Computed values

Formula	Symmetry	Case	Theory	Remark	Result
aqueous PAA + HF oxidation of the Ge–Si bond of GeH2(OH)–SiH3, a SiGe cluster model	-	stepwise oxidation mechanism, with 3 additional explicit waters, etchant as a preformed complex at 1 M	LC-ωPBE-D3(BJ)/SMD//B3LYP-D4	this method missed its lab check; the change with temperature is unreliable; ωB97M-V's barriers for Ge and SiGe are far above those from measured etch rates	log₁₀(k_TST/s⁻¹) per bond (80 °C, [preassociated etchant] = 1 M) -4.4
amorphous In-Ga oxide (In:Ga = 2:1)	-	O atom (neighbours Ga at 1.88 Å (which has 4 O), In at 2.09 Å (5 O), In at 2.13 Å (5 O); 2.59 Å from the defect) at an O vacancy (charge +2; the missing O was bonded to 4 In; nearest metals In at 2.1 Å, In at 2.2 Å, In at 2.4 Å, In at 2.7 Å and In at 3.2 Å)	LAK ΔSCF on r2SCAN geometries	not checked against measurements; a learned potential made the glass; without the cell's charged background, about 0.2 eV higher per unit of positive charge	XPS chemical shift ΔE_b of the O 1s level relative to its mean in the defect-free film 0.37 eV
cobalt (Co)	#194	substrate-free layer, 2.38 nm thick, parallel to the (0001) plane, number of atomic layers N = 12	RPBE on rescaled PBEsol geometries	-	Fermi-level DOS per atom 0.917 states/(eV atom)
RuAl	Pm-3m	adsorbed atomic F on the (110) surface, unreconstructed, with the step along [1-11], on the vicinal (5 4 -1) surface with terraces 10.9 Å wide, one F per 10.3 Å of step	PBEsol	the same calculation in r2SCAN+rVV10 missed its lab check	step-edge binding energy E_b (most favourable terrace site to most favourable step site, positive for attraction to the step) 0.69 eV; change in step energy per unit length on moving F from the terrace to the step -67 meV/Å; log₁₀ of the step/terrace Boltzmann population ratio per site at 25 °C (lowest-energy site of each, dilute limit) 11.7; log₁₀ of the step/terrace Boltzmann population ratio per site at 200 °C (lowest-energy site of each, dilute limit) 7.4; log₁₀ of the step/terrace Boltzmann population ratio per site at 400 °C (lowest-energy site of each, dilute limit) 5.2
ruthenium monosilicide (RuSi)	#221	vacancy-mediated migration of Cr, substitutional on the Ru site, paired with V_Ru	r2SCAN	this method missed its lab check; may not be converged with the cell's size; an upper bound; sensitive to the numerical settings	activation energy of diffusion at a fixed vacancy concentration 3.89 eV
added germanium atom in amorphous SiOₓ at x = 1.5	-	E_F at midgap	HSE06 on r2SCAN geometries	not checked against measurements; the glass is a bond-switching model; no lower charge was tried	minimum-energy charge state q 0.00 e
acetic acid adsorbed on fluorinated α-Al2O3(1-102), with 8.2 terminal F and 8.2 bridging F per nm²	-	coverage 0.82 × 10¹⁴ cm⁻², molecular state	HSE06-D3//r2SCAN+rVV10	not checked against measurements; the surface is metastable, as it has a lower form; a bond of the surface opens	adsorption energy (negative if bound) -2.41 eV
gas-phase dissociation SbH(tBu)2 → SbH(tBu) + tBu	-	-	B2GP-PLYP-D3(BJ)//ωB97X-D3(BJ)	not checked against measurements	bond dissociation energy (BDE) at 0 K 2.02 eV
amorphous SiO2 surface with OH at an areal density of 4.1 nm⁻²	-	surface O atom (bonded to H and Si, and to Nb of the adsorbate; level with the adsorbate-free surface's top heavy atom) beside the adsorbed product of the step O-H* + O-NbF4* → (O)2NbF3* + HF (earlier: NbF5 monomer binds at O-H and loses F as HF), areal coverage of 0.69 per square nanometer	r2SCAN on r2SCAN+rVV10 geometries	one small patch, and a learned potential made the glass; the surface is metastable, as it has a lower form; the product may have lower forms	ground-state QTAIM charge of O -1.42 e; q_Bader(O) with the core hole (hole charge included) -0.98 e
As replacing Al near the interface between an Al2O3 overlayer and cation-terminated In0.5Ga0.5As(001)	-	2.1 Å into the amorphous Al2O3 from interface 1, the upper cation-terminated (001) face of In0.5Ga0.5As against Al2O3, at a site bonded to 6 O	r2SCAN	one site in one model; one charge is only metastable; the same calculation in HSE06 missed its lab check	(+2/+1) charge transition level above the VBM of In0.5Ga0.5As 0.33 eV
amorphous In-Ga-Zn oxide (In:Ga:Zn = 2:1:3)	-	In atom (bonded to 6 O; 3.33 Å from the defect) at interstitial H (charge -1; as H on metal; nearest metals In at 1.8 Å, Ga at 1.9 Å, Zn at 2.5 Å, Zn at 3.2 Å and In at 3.3 Å)	LAK on r2SCAN geometries	such values missed their lab check, which had only other elements; a learned potential made the glass; usually not the lowest form at this charge; includes a lasting rearrangement of the glass	C_Q (e²qQ/h) of ¹¹⁵In -190 MHz
gas-phase protolysis W((CH3)3CN)2(N(CH3)2)2 + HCOOH → W((CH3)3CN)2(N(CH3)2)(HCOO) + HN(CH3)2	-	-	transition-state theory with Eckart tunneling on r2SCAN-D4//ωB97X-D3(BJ)	the same calculation in ωB97M-V missed its lab check on rates; a lower saddle may exist; overstated, as the saddle lies below the reactants	log10 rate constant (cm3 molecule-1 s-1, 100 °C, high-P limit) -10.6; log10 rate constant (cm3 molecule-1 s-1, 200 °C, high-P limit) -11.7; log10 rate constant (cm3 molecule-1 s-1, 300 °C, high-P limit) -12.4; log10 rate constant (cm3 molecule-1 s-1, 400 °C, high-P limit) -12.8
a single Zr adatom on bare anatase TiO2(101)	-	-	transition-state theory on rev-vdW-DF2 with r2SCAN+rVV10's prefactor	the same calculation in r2SCAN+rVV10 missed its lab check on barriers; the adatom is metastable, as it's lower once it enters or rearranges the surface	hopping rate per path in the easiest direction at 25 °C 1.7e-17 s⁻¹; hopping rate per path in the easiest direction at 100 °C 1.4e-11 s⁻¹; hopping rate per path in the easiest direction at 250 °C 7.7e-05 s⁻¹; hopping rate per path in the easiest direction at 400 °C 0.43 s⁻¹
N_O defect near the interface between amorphous Al2O3 and the amorphous InGaZn4O7 beneath it	-	0.0 Å into the amorphous Al2O3 from interface 1, at a site bonded to 2 Al + 2 Zn, Fermi level at the VBM of amorphous InGaZn4O7, against N2 molecules and O2 molecules	HSE06	one site in one model; not checked against measurements	E_f (q = 0) 5.09 eV; E_f (q = -1) 6.48 eV
monoclinic hafnium dioxide	#14	Si substitutional on Hf paired with a C substitutional on O (Si_Hf–C_O), charge -1, spin 1/2, on the O site with 4 Hf at a mean 2.20 Å, about C1 symmetry, nucleus: Hf with 6 O at 2.03 to 2.26 Å and 1 C at 2.38 Å, 2.38 Å from the atom with the most spin	r2SCAN on HSE06 geometries	this charge is never the stable one	net unpaired spin inside the atomic Voronoi polyhedron 0.057 electrons
ordered Ga0.125Al0.875N	#8	Gd substitutional on Ga (Gd_Ga), ordered alloy	DD-RSH-CAM	-	zero-phonon line (ZPL) for electron capture at q = +1 5.12 eV; structural relaxation energy after a defect of charge +1 captures an electron 0.83 eV; average phonon energy for electron capture in charge state +1 71 meV; HR factor S, lower limit (e⁻ capture, charge state +1) 11.6; classical barrier for nonradiative electron capture in the +1 charge state 5.60 eV; free-to-bound emission peak (radiative electron capture, initial q = +1) 4.30 eV
amorphous InGaZnO4 of low density (4.75 g/cm³)	-	In atom (bonded to 5 O; 3.20 Å from the defect) at an O vacancy (charge +2; the missing O was bonded to 2 In and 1 Ga; nearest metals Ga at 2.1 Å, In at 2.3 Å, In at 3.2 Å, In at 3.2 Å and Zn at 4.0 Å)	r2SCAN	such values missed their lab check, which had only other elements; a learned potential made the glass; includes a lasting rearrangement of the glass	C_Q (e²qQ/h) of ¹¹⁵In -255 MHz; η (EFG) 0.85
reaction Si2Cl6* → 2 SiCl3* on Ni-terminated δ-Ni2Si(100) (axes b < a < c) precovered with 1.9 PF3 per nm²	-	surface cell area 1.05 nm²	harmonic transition-state theory on RPBE//rev-vdW-DF2	close to its periodic image, so may depend on the cell's size; only an estimate, as no saddle converged; the reactant is unbound in this method, so this means little	log10(k_f/s⁻¹) at 200 °C -1.5; log10(k_f/s⁻¹) at 300 °C 1.0; log10(k_f/s⁻¹) at 400 °C 2.7
zinc blende gallium(III) phosphide	#216	Mg substitutional on Ga paired with a Cd substitutional on Ga (Mg_Ga–Cd_Ga), charge -1, spin 1/2, about Cs symmetry, nucleus: Cd with 4 P at 2.48 to 2.52 Å, part of the defect, 2.52 Å from the atom with the most spin	r2SCAN on HSE06 geometries	-	net unpaired spin inside the atomic Voronoi polyhedron 0.038 electrons
a single Co adatom on monolayer MoTe2	-	unreacted with the surface	PBEsol	the same calculation in r2SCAN+rVV10 missed its lab check; an atom lies within the surface	adatom adsorption energy vs. free atom, sign chosen so that positive means bound 4.53 eV
periclase (magnesia)	-	Co substitutional on Mg (Co_Mg), charge 0, spin 3/2, about D2h symmetry, nucleus: Co with 6 O at 2.12 to 2.13 Å, part of the defect and with the most spin	DD-PBE0 on HSE06 geometries	transition-metal guests' couplings missed their lab check; the orbital term is left out, and may be large	isotropic hyperfine coupling constant of ⁵⁹Co -178 MHz; ⁵⁹Co dipolar hyperfine term A_dip (A_∥ = A_iso + 2A_dip) -31.4 MHz
second saddle point along the reaction coordinate for Si–N cleavage by H2F3⁻ in water (SiCN modeled as a Si(CH3)(OH)2-NHSiH3 cluster)	-	3 further explicit waters, etchant at 1 mol/L, associative path; at this point: Si-N breaks	ωB97M-V/SMD//B3LYP-D4	-	Si-N WBO (bond to leaving group) 0.20; central Si atomic charge (IAO) 1.84 e; intrinsic atomic orbital (IAO) charge of the departing nitrogen -0.98 e
reaction Ru(cymene)(chd)* + O* → Ru(chd)* + cyclo[C(CH(CH3)2)CHCHC(CH3)(O)CHCH]* on Ru(10-11)	-	chd: 1,3-cyclohexadiene, cymene: p-cymene	harmonic transition-state theory on rev-vdW-DF2	this method missed its lab check on barriers; an adsorbate's ring lies on the surface, and has nearly left its metal; the path may rise further; only an estimate, as no saddle converged	log10 of the reverse rate coefficient in s⁻¹ per surface site at 300 °C, for unit coverages of the reacting species -21.1
amorphous In-Ga-Zn-O (In:Ga:Zn = 1:3:2)	-	O atom (bonded to 1 Ga and 2 Zn; 3.50 Å from the defect) at an O vacancy (charge 0; the missing O was bonded to 2 Ga and 1 Zn; nearest metals Ga at 1.5 Å, Ga at 1.6 Å, Zn at 1.9 Å, Ga at 3.5 Å and Zn at 3.5 Å)	HSE06 on r2SCAN geometries	such values missed their lab check; a learned potential made the glass	¹⁷O quadrupolar coupling constant C_Q 4.37 MHz
a shorted capacitor of tetragonal (P4mm) PbZr0.5Ti0.5O3 (001) between Rh-ended RhAl(001) electrodes	-	16 cation planes thick, ending in (Zr,Ti)O2 below and PbO above, ordered alloy, CsCl-type RhAl strained to fit the film, abrupt single-domain model, polarized toward the top interface, planes counted from the interface that the polarization points away from	r2SCAN+rVV10	not checked against measurements; the electrode is strained by up to 5.2%	out-of-plane component of the cation–anion relative polar displacement for cation layer 7 0.35 Å; out-of-plane component of the cation–anion relative polar displacement for cation layer 8 0.47 Å; out-of-plane component of the cation–anion relative polar displacement for cation layer 9 0.35 Å; out-of-plane component of the cation–anion relative polar displacement for cation layer 10 0.47 Å; out-of-plane component of the cation–anion relative polar displacement for cation layer 11 0.35 Å; out-of-plane component of the cation–anion relative polar displacement for cation layer 12 0.46 Å
silicon carbide (SiC)	#186	carbon interstitial at the 90-degree Si-core basal-plane Shockley partial, 4H polytype, Burgers vector 1/3⟨1-100⟩, line along ⟨11-20⟩, glide plane (0001), core structure: glide set, with the single-period reconstruction, one defect per 12.3 Å of line	HSE06 on r2SCAN geometries	the same calculation in r2SCAN missed its lab check in Si; may include the metastable core's own relaxation	defect–dislocation interaction energy, attraction counted as positive, Fermi energy 0.76 eV above the valence band edge 3.58 eV; defect–dislocation interaction energy, attraction counted as positive, Fermi energy 2.61 eV above the valence band edge 4.69 eV
CN adsorbed on the Al/Co-terminated (110) surface of CoAl precovered with Al at 14.3 nm⁻²	-	surface cell area 0.91 nm²	optB88-vdW//rev-vdW-DF2	the same calculation in rev-vdW-DF2 missed its lab check on clean surfaces	formation energy (gas-phase references: CH4, NH3, H2) 1.75 eV; adsorption energy penalty vs. the clean surface (positive = weaker binding) 0.17 eV
the reaction SiH2Cl2* → SiH2Cl* + Cl* on Si-terminated PtSi(011) (axes b < a < c) precovered with 3.8 CH3 per nm²	-	1.58 nm² cell	harmonic transition-state theory on optB88-vdW//rev-vdW-DF2	the same calculation in rev-vdW-DF2 missed its lab check on clean surfaces' barriers	log10(k_f/s⁻¹) at 200 °C 7.3; log10(k_f/s⁻¹) at 300 °C 8.1; log10(k_f/s⁻¹) at 400 °C 8.6; log10 of the reverse rate coefficient in s⁻¹ per surface site at 300 °C, for unit coverages of the reacting species -3.2; log10 of the reactive sticking coefficient at 300 °C, neglecting site blocking by the layer -3.3
cubic La2O3	Ia-3	P on La's site, on the 8a site with 6 O neighbours at a mean 2.45 Å	HSE06	r2SCAN misplaces the host's 4f levels; the host's gap may be too narrow	trap level E_t − E_v (2+/0) 3.38 eV; trap depth E_c − E_t (2+/0) 1.57 eV
2H-MoTe2 (P63/mmc) with Sn on 4.17% of the Mo sites (5.4×10²⁰ cm⁻³)	-	bulk layered crystal, periodic array of neutral dopants, at the undoped r2SCAN+rVV10 lattice, no spin-orbit coupling	r2SCAN on r2SCAN+rVV10 geometries	not checked against measurements	VBM shift upon doping, with host-core alignment -0.112 eV; fraction of spectral weight preserved at the valence band edge 72 %; Sn contribution to the valence band maximum 2.2 %; energy of the minority-spin valence band edge relative to the majority-spin edge 0.044 eV; ΔE_CBM (doped minus undoped, host cores aligned) 0.039 eV; Bloch spectral weight of the CB edge 66 %
w-aluminum nitride	-	Co substitutional on Al (Co_Al), net charge +2 per defect, number density 1 x 10^20/cm^3, scattering by free charge carriers excluded	r2SCAN + T-matrix and Boltzmann transport	this method missed its lab check on dopants that give free carriers	mean inverse phonon lifetime at 2 THz from the defect mass difference alone 0.18 ns⁻¹; mean inverse phonon lifetime at 3 THz from the defect mass difference alone 1.1 ns⁻¹; mean inverse phonon lifetime at 4 THz from the defect mass difference alone 4.8 ns⁻¹; mean inverse phonon lifetime at 6 THz from the defect mass difference alone 72 ns⁻¹; mean inverse phonon lifetime at 8 THz from the defect mass difference alone 55 ns⁻¹; mean inverse phonon lifetime at 12 THz from the defect mass difference alone 45 ns⁻¹
ligand-exchange channel of the gas-phase PtF6 + SiH3N(CH3)2 reaction leading to Pt(N(CH3)2)F5 + SiH3F	-	-	transition-state theory with Eckart tunneling on PBE0-D3(BJ)//ωB97X-D3(BJ)	not checked against measurements; in ωB97M-V at 300 °C it's limited by collisions, so only an upper bound; one step's saddle wasn't found in DFT; needs a change of spin, so may be far slower; overstated, as the saddle lies below the reactants; a path in another spin may be far faster; strong spin-orbit coupling is left out	log10(k_∞/cm³ molecule⁻¹ s⁻¹) at 100 °C on the triplet surface -9.5; log10(k_∞/cm³ molecule⁻¹ s⁻¹) at 200 °C on the triplet surface -9.5; log10(k_∞/cm³ molecule⁻¹ s⁻¹) at 300 °C on the triplet surface -9.5; log10(k_∞/cm³ molecule⁻¹ s⁻¹) at 400 °C on the triplet surface -9.4